Cs$_2$SbOF$_5$ [I4mm] / DFT (LDA) / atomic volume: 19.9 A^3/atom
Rb$_3$TeF [Pm-3m], +3% biaxial strain in the (001) plane, other dimensions held / DFT (LDA) / min. optical phonon freq. at Γ (imag. as negative): 43.84 cm^-1